YSiO [R-3m] by r2SCAN → rms displacement of Y along c at 298 K 0.067 angstrom, rms displacement of Y perpendicular to c at 298 K 0.068 angstrom, rms displacement of Si along c at 298 K 0.074 angstrom, rms displacement of Si perpendicular to c at 298 K 0.075 angstrom, rms displacement of O along c at 298 K 0.077 angstrom, rms displacement of O perpendicular to c at 298 K 0.077 angstrom